Within MACE-MPA-0 (machine-learned potential), Ni₂Co₃Si₁₀ [Immm, orthorhombic] (+1% biaxial strain parallel to (001)) is found to have a volume per atom of 13.3 Å³ per atom.
ordered Sn₀.₇₅Si₀.₂₅ [P3m1, trigonal] was studied in RPBE, where its volume per atom equals 33.0 Å³ per atom.